Computed values

With PBEsol, we obtain for NbRuCo2 (Pmm2) (-0.5% uniaxial strain along [100]) a density of states within about 0.4 eV of the Fermi level of 1.070 states/eV per atom, an energy relative to the unstrained cell of 0.276 meV/atom and a uniaxial stress, positive in tension of -1.101 GPa. With PET-OMAD-S (machine-learned potential), we obtain for ZrPt3Si3Ge (Pm) (+2% biaxial strain in the (001) plane) an energy relative to the unstrained cell of 8.348 meV/atom and a mean in-plane stress, positive in tension of 4.054 GPa. Calculations on CsFeS2 (Immm) (+3% biaxial strain in the (001) plane, other dimensions held) with PBE yield a mean distance to the nearest neighbour of 2.566 Å, a shortest distance from Fe to its first shell of neighbours of 2.224 Å and a longest distance from Fe to its first shell of neighbours of 2.242 Å. Calculations on titanium dioxide-II (Pbcn) (-1.2% biaxial strain in the (010) plane) with Buckingham (force field) yield an energy relative to the unstrained cell of 3.375 meV/atom and a mean in-plane stress, positive in tension of -4.545 GPa. With PBE, we obtain for Be3La2P4 (P-6m2) (remark: doubtful) an elastic constant C44 of 23.36 GPa, a Poisson's ratio (Hill average) of 0.303, a longitudinal speed of sound in a polycrystal of 5.497 km/s, a transverse speed of sound in a polycrystal of 2.922 km/s and an elastic Debye temperature of 344.9 K. Calculations on Sr2ZrRuO6 (I4/m) with LDA (remark: doubtful: it includes the strain energy of another functional's geometry) yield a formation energy of -2.97 eV per atom. With r²SCAN, we obtain for InGaO3 (R-3) (-0.5% biaxial strain in the (0001) plane) a calculated smallest direct gap of 2.578 eV. Experiment gives unstrained InGaO3 (β-Ga2O3 type, C2/m) a band gap of 3.3 eV (approximate). Calculations on Sn3CdO4 (P4mm) with rVV10 yield a volume of 18.6 Å³ per atom.